crystal  symmetry  system  method  remark  result
cubic AcAg  Pm-3m, cubic  (211) surface  r2SCAN meta-GGA  -  surface energy σ 0.79 J/m2
tetragonal Nb2Ir  P4_2/mnm, tetragonal  -  r2SCAN+rVV10  -  E_f -0.53 eV per atom
monoclinic ordered AgGaTe0.5Se1.5  C2, monoclinic  -  r2SCAN meta-GGA  -  computed Eg^dir 0.80 eV
tetragonal Al4Bi3As  I-42m, tetragonal  -  HSE06 hybrid DFT  -  computed Eg^dir 0.76 eV; computed electronic band gap Eg with SOC included 0.24 eV
tetragonal LaIr2Al2  P4/nmm, tetragonal  -  r2SCAN meta-GGA  -  magnetic moment 0.00 μB per atom
orthorhombic Sr2ZnS3  Pnma, orthorhombic  Ag_Zn center  r2SCAN, against HSE06's band edges  -  acceptor charge transition level referenced to the VBM 0.87 eV; depth of the defect's deepest level from the nearer band edge 0.87 eV
hexagonal antiperovskite Ba3SbN  -  -  G0W0 with spin-orbit coupling  -  computed band gap 1.41 eV
orthorhombic ordered Hf0.5Zr1.5N  Amm2, orthorhombic  V_N^{0} center  r2SCAN meta-GGA  -  M_tot(with vacancy) − M_tot(pristine) 0.00 Bohr magnetons
monoclinic La4Al2O9  P2_1/c, monoclinic  -  HSE06 hybrid DFT  -  computed Eg^dir 5.76 eV
Be2Sn2As3P  C2  -  r2SCAN meta-GGA  -  atomic volume 21.6 Å³/atom
orthorhombic MoIr2  Pnma, orthorhombic  -  r2SCAN meta-GGA  -  E_form of the lowest-energy stoichiometric antisite pair 1.18 eV
trigonal RaSrV4N8  P-31m, trigonal  -  r2SCAN meta-GGA  -  bulk modulus B0 93 GPa
monoclinic SrY2Te4  P2/m, monoclinic  -  r2SCAN+rVV10  -  modulus of rigidity 22 GPa; Young's modulus of elasticity 55 GPa
monoclinic Cd5BeSe6  C2, monoclinic  treated as non-magnetic  HSEsol  -  crystal density 5.65 g/cc
tetragonal ordered CdTe0.5Se0.5  I-42d, tetragonal  -  r2SCAN meta-GGA  -  crystal density 5.63 g/cc; energy relative to competing phases 8 meV atom⁻¹; energy of cohesion 2.39 eV per atom
theta-CuGa2  -  (001) surface, slab: large  r2SCAN meta-GGA  -  energy of hydrogen adsorption with the regularized-restored SCAN (r²SCAN) functional -0.10 eV
RuRh2  Amm2  -  r2SCAN meta-GGA  -  atomic volume 13.6 Å³/atom
triclinic AgTi8O12(SO4)7  P1, triclinic  -  r2SCAN meta-GGA  -  bulk modulus B0 54 GPa
tetragonal Pt3CuZn4  I4/mmm, tetragonal  (114) surface  r2SCAN meta-GGA  -  work function 4.92 eV
tetragonal Sr2Pt4P3  I-4m2, tetragonal  -  r2SCAN meta-GGA  -  E_f -1.04 eV per atom
monoclinic LaV3O9  P2_1/m, monoclinic  (111) surface  r2SCAN meta-GGA  -  surface energy σ 0.44 J/m2
monoclinic HgCd2Se3  Cc, monoclinic  Ag_Cd center  the study of a defect (r2SCAN+rVV10, against HSE06's band edges)  -  E_form (mid-gap Fermi level, growth conditions favoring the defect) 0.67 eV; defect formation energy at mid-gap on the lowest-energy site under the most favorable growth conditions 0.67 eV
rhombohedral Y2SbSe  R-3m, rhombohedral  -  r2SCAN meta-GGA  -  ⟨γ⟩_Wulff 0.558 J/m2; surface area fraction of the dominant form on the equilibrium crystal shape 99 %; flatness of the equilibrium crystal habit 1; degree of elongation of the equilibrium particle shape 1; Wulff crystal sphericity 0.81; formation energy at a particle size of 5 nm -1.571 eV per atom
triclinic Li2Mg2Ag5  P-1, triclinic  -  r2SCAN meta-GGA  -  modulus of rigidity 24 GPa; Young's modulus of elasticity 64 GPa
orthorhombic Ba3SiS5  Pnma, orthorhombic  C_S center  r2SCAN+rVV10, against HSE06's band edges  -  donor level below the CBM 2.11 eV; acceptor charge transition level referenced to the VBM 2.04 eV; depth of the defect's deepest level from the nearer band edge 1.78 eV
Y2PtGa  P21/m  -  r2SCAN meta-GGA  -  magnetic moment 0.00 μB per atom
monoclinic LaY3Bi8Ta4O28  P2/m, monoclinic  -  r2SCANh  -  computed band gap 3.42 eV
KNaTiO3  Cmcm  -  HSE06 hybrid DFT  -  magnetic moment 0.00 μB per atom
monoclinic ordered Bi2Te1.5S1.5  Cm, monoclinic  -  optB86b-vdW  -  crystal density 7.18 g/cc; energy relative to competing phases 11 meV atom⁻¹
tetragonal CaV4O9  P4/n, tetragonal  -  r2SCAN meta-GGA  -  magnetic moment 0.00 μB per atom
cubic Cu2MnTe2  F-43m, cubic  -  r2SCAN meta-GGA  -  atomic volume 21.7 Å³/atom
BeCr2O4  Pnma  (111) surface  r2SCAN+U  may be polar  surface energy σ 2.09 J/m2